Simulation summary

Compound; Symmetry; Theory; Result
RbKCoO2; P212121, no. 19; PBE+U; V/N 20.6 Å³ per atom
Pt2NCl; P-4m2, no. 115; LAK; lowest zone-center optical phonon frequency (negative if imaginary) 99.39 cm⁻¹